gaseous Ni(CH2CHCH2)(PH2); ωB97X-D3(BJ); permanent dipole moment 3.08 D
surface step CH₂C(O)CHCHCHCH* + O* → CH₂C(O)CHCHCHC* + OH* on the (111) face of platinum; optB88-vdW//rev-vdW-DF2 (remark: the same calculation in rev-vdW-DF2 missed its lab check); E_a relative to separately adsorbed reactants 1.53 eV
clean Ta(110) surface, C atom (bonded to 2 H, C and S) of intact adsorbed EtSH, coverage = 0.81/nm2; r²SCAN+rVV10 (remark: at best metastable, as a reacted form is lower); minimum C–H bond length 1.09 Å; distance from C to its farthest bonded H neighbor 1.10 Å; bond distance R(C–C) 1.51 Å; length of the C–S bond 1.85 Å; height above the topmost non-hydrogen atom of the adsorbate-free surface 3.4 Å
Ga1 In1 O4 Zn1 (space group #10), indium vacancy neighboring antisite gallium on the zinc sublattice, ordered cation arrangement, at the In site with 6 O nearest neighbours, mean distance 2.19 Å, net magnetization 1 μB in charge state +1 and 2 μB in charge state 0, metastable structure in charge state +1; DD-r²SCAN (remark: may be a broken-symmetry spin state; one charge is never the lowest (negative U); the same atoms are lower as another defect); mass-weighted displacement ΔQ between charge states +1 and 0 3.48 amu^½ Å; largest atomic displacement between the +1 and 0 charge states 0.22 Å
wurtzite AlN, hafnium on the aluminum site neighboring hafnium on the aluminum site, charge +1, spin 1/2, about Cs symmetry, nucleus: Al with 4 N at 1.85 to 1.90 Å, 3.24 Å from the atom with the most spin; r²SCAN on HSE06 geometries; ²⁷Al quadrupolar coupling constant -3.62 MHz; net spin within the atom's Voronoi cell 0.007 electrons
monoclinic HfO₂ (space group #14), titanium on the hafnium site neighboring strontium on the hafnium site, most favourable atomic arrangement for each defect charge; DD-r²SCAN (remark: not checked against measurements); lowest principal value of the elastic dipole tensor for q = -2, E_F = E_VBM (positive = expansive) 6.9 eV; middle principal elastic dipole moment at charge -2, Fermi level at VBM (sign convention: positive expands the crystal) 13.2 eV; largest eigenvalue of the defect force-dipole tensor at charge -2, with the Fermi level at the valence band edge (positive when the defect expands the lattice) 26.7 eV
Σ3 (110) twist grain boundary in rock-salt HfN; LAK + Landauer transport (remark: the same calculation in r2SCAN missed its lab check on pure metals' clean boundaries); areal resistance 2.44 fΩ m²; mean probability of electron backscattering at the interface 73.7 %; area-normalized Landauer conductance 0.3019 ×10¹⁵ S/m²
amorphous In-Zn mixed oxide with a molar In-to-Zn ratio of 5:1, O atom (bonded to 4 In; 3.34 Å from the defect) at interstitial H (charge -1; as H on metal; nearest metals In at 1.8 Å, In at 2.2 Å, In at 2.8 Å, In at 3.0 Å and In at 3.3 Å); DFT (r2SCAN) (remark: not checked against measurements; a learned potential made the glass; the structure isn't a minimum in HSE06; usually not the lowest form at this charge; without the cell's charged background, about 0.2 eV higher per unit of positive charge; with the core hole its sign may differ); initial-state chemical shift of the O 1s binding energy from its mean in the defect-free film 0.08 eV; ΔE_B(O 1s, initial state) with respect to the same site in the defect-free cell 0.02 eV
reaction AlH2(iPr-amd)* → AlH(iPr-amd)* + H* on Al-terminated NiAl(100), iPr-amd: N,N'-diisopropylacetamidinate; rev-vdW-DF2 (remark: this method missed its lab check; the barrier may be far too high, as the path may not begin at the reactant's lowest pose); transition-state energy relative to the adsorbed reactant 0.57 eV; saddle-point energy with respect to the gaseous reactant -2.48 eV
SiH₂I/TaSi₂(101̄2) (Si termination, N(CH₃)₂ precoverage 3.9 nm⁻²), in-plane cell area 1.53 nm²; rev-vdW-DF2 (remark: this method missed its lab check on clean surfaces; the surface itself rearranges; the layer rearranges into a higher form than its reference, and a lower one may exist; an adsorbed state may be short-lived); formation energy w.r.t. SiH₄(g) + HI(g) + H₂(g) -1.18 eV; shift in adsorption energy vs. the clean surface (positive if weaker) 0.59 eV
the reaction Al(dmap)I* → AlI* + dmap* on Al/Cu-terminated θ-CuAl2(101), dmap: 1-dimethylamino-2-propoxide; r²SCAN+rVV10//rev-vdW-DF2 (remark: this method puts whole depositions too far uphill); reaction energy with each species adsorbed separately 0.73 eV
Ge(111) with top-site H termination (one H per top Ge atom) and 4.8 F per nm² substituted for H, removal of one surface atom as GeF2(g), surface area of 1.25 nm² per cell; HSE06//r²SCAN+rVV10 (remark: not checked against measurements; an upper bound); E_rem, lowest value among the sites found, any ligands sourced from the surface 3.26 eV
amorphous In-Ga-Zn oxide (In:Ga:Zn = 1:4:1), Zn atom (bonded to 4 O at 1.97 to 2.07 Å), defect-free, quenched sample 3; HSE06 on r²SCAN geometries (remark: such values missed their lab check; a learned potential made the glass); nuclear quadrupole coupling constant C_Q of ⁶⁷Zn -11.3 MHz
reaction Ir(C2H4)2(acac)* + H* → Ir(C2H4)2* + Hacac* on Ir(211) precovered with 5.5 H per nm², 1.82 nm² cell, Hacac: acetylacetone (enol), acac: acetylacetonate; harmonic transition-state theory on optB88-vdW//rev-vdW-DF2 (remark: the same calculation in rev-vdW-DF2 missed its lab check on clean surfaces' barriers; the barrier may be too low, as DFT didn't follow the whole path; DFT didn't follow the whole path; may be too fast, as any rise to the separated fragments isn't counted); log10 of the forward rate constant in site⁻¹ s⁻¹ at 200 °C and unit coverages 5.3; log10 of the forward rate constant in site⁻¹ s⁻¹ at 300 °C and unit coverages 6.8; log10 of the forward rate constant in site⁻¹ s⁻¹ at 400 °C and unit coverages 7.8
amorphous phase of In-Ga-Zn-O with 5:1:3 cation stoichiometry, O atom (bonded to 2 In and 2 Zn; 3.46 Å from the defect) at an O vacancy holding one H (charge -1; as H on metal; the missing O was bonded to 4 In; nearest metals In at 1.7 Å, In at 1.8 Å, In at 2.2 Å, In at 2.4 Å and Zn at 3.2 Å); HSE06 on r²SCAN geometries (remark: such values missed their lab check; a learned potential made the glass; it may ionize in a larger cell; metals trap two of the electrons, and in HSE06 such forms are almost never as stable as charge +1; the sign means little, as η is near 1); NQCC C_Q for ¹⁷O -1.81 MHz
amorphous In-Ga mixed oxide with a molar In-to-Ga ratio of 2:1, O atom (bonded to 1 In and 2 Ga; 2.20 Å from the defect) at interstitial H (charge +1; as a hydroxyl; nearest metals In at 2.6 Å, In at 2.6 Å, In at 2.8 Å, Ga at 2.8 Å and Ga at 3.0 Å); LAK on r²SCAN geometries (remark: such values missed their lab check; a learned potential made the glass); NQCC C_Q for ¹⁷O 4.84 MHz
α-Ga2O3 (R-3c) with Cl on 1.04% of the O sites (6.5×10²⁰ cm⁻³), periodic array of neutral dopants, at the undoped r2SCAN lattice, no spin-orbit coupling; TASK on r²SCAN geometries (remark: the same calculation in HSE06 missed its lab check); calculated shift in band-gap energy when the undoped host is given as many electrons, balanced by a uniform positive background charge -0.018 eV; optical mass of the pristine host at the same free-electron density with compensating jellium 0.387 m0; unscreened plasma energy ħω_p of the undoped host at the same electron density in jellium 1.52 eV
reaction MoCp(CO)2(NO)(g) + 4 H2(g) → Mo(s) + HCN(g) + 3 CO(g) + 3 CH4(g); CCSD(T) with measured sublimation enthalpies; 298 K reaction enthalpy -2.30 eV
hexagonal La2O3 (space group P-3m1), Zn on La's site, charge +1, spin 1, about Cs symmetry, nucleus: O with 1 Zn at 2.00 Å and 3 La at 2.45 to 2.63 Å, 3.1 Å from the atom with the most spin; hybrid DFT (HSE06) (remark: a lower, rearranged state exists); ¹⁷O hyperfine coupling (A_xx + A_yy + A_zz)/3 -4.37 MHz; ¹⁷O anisotropic hfi parameter (A∥ − a)/2 -3.63 MHz; ¹⁷O quadrupole coupling constant -2.72 MHz; nuclear quadrupole coupling asymmetry η 0.58; net spin within the atom's Voronoi cell 0.068 electrons; PAW-sphere s spin population of the atom 0.002 electrons
As1 Ga1 (space group #216), Se substituting for As at the Ga core of the Lomer edge dislocation, Burgers vector 1/2⟨110⟩, line along ⟨110⟩, glide plane (001), core structure: 5/7 ring, one defect per 16.0 Å of line; DFT (r2SCAN) (remark: the crystal between the cell's cores is strongly sheared); Se nearest-neighbour distance at the dislocation core (q = +1) 2.44 Å; q_Löwdin(Se) at the dislocation core, defect charge q = +1 0.02 e; separation between the most favourable binding site and the centre of the dislocation core in charge state +1 3.5 Å; excess Voronoi cell volume in the defect-free core at its preferred segregation site (charge state +1) -6.0 %
gaseous C2F3Cl, name: chlorotrifluoroethylene; binary-encounter-Bethe (BEB) theory on G0W0 levels//ωB97X-D3(BJ) (remark: not checked against measurements); electron-impact TICS at 100 eV 9.68 Å²; electron-impact TICS at 200 eV 8.44 Å²; electron-impact TICS at 500 eV 5.36 Å²; electron-impact TICS at 1000 eV 3.36 Å²
amorphous In-Zn mixed oxide with a molar In-to-Zn ratio of 1:1, O atom (bonded to 3 In and 1 Zn; 2.47 Å from the defect) at an O vacancy holding one H (charge -1; as H on metal; the missing O was bonded to 1 In and 2 Zn; nearest metals Zn at 1.7 Å, In at 1.9 Å, Zn at 2.0 Å, Zn at 3.1 Å and Zn at 3.4 Å); DFT (r2SCAN) (remark: not checked against measurements; a learned potential made the glass; it may ionize in a larger cell; metals trap two of the electrons, and in HSE06 such forms are almost never as stable as charge +1; without the cell's charged background, about 0.2 eV higher per unit of positive charge; with the core hole its sign may differ); initial-state chemical shift of the O 1s binding energy from its mean in the defect-free film -0.25 eV; ΔE_B(O 1s, initial state) with respect to the same site in the defect-free cell 0.11 eV
gaseous W(C2Me2)(CO)5⁺, doublet, cation of: (2-butyne)pentacarbonyltungsten; ωB97X-D3(BJ); lowest net spin N_α − N_β on one CO ligand (Hirshfeld partitioning) 0.00; max. Hirshfeld spin population per carbonyl ligand 0.17
AlCl2F adsorbed on Al/Ir-terminated IrAl(110) precovered with 11.7 F per nm², 1.02 nm² cell; rev-vdW-DF2 (remark: this method missed its lab check on clean surfaces; the surface itself rearranges; an adsorbed state may be short-lived; the layer has a lower arrangement that the search missed; may include a further rebuilding of the surface); binding energy to the surface (negative if bound) -1.62 eV